First-principles data

* bare Mo(110) surface, surface Mo atom (bonded to H and 10 Mo, and to O of the adsorbate; 0.1 Å above the adsorbate-free surface's top heavy atom) beside reacted MeOH (split into CH3O (on Mo) and H (on Mo)), surface coverage 0.89 nm⁻²: r2SCAN+rVV10 (remark: other products may be lower) r(Mo-H) 1.92 angstrom, Mo-Mo bond length (min) 2.69 angstrom, largest bond length d(Mo–Mo) 3.13 angstrom, Mo–O bond length to the adsorbate 2.21 angstrom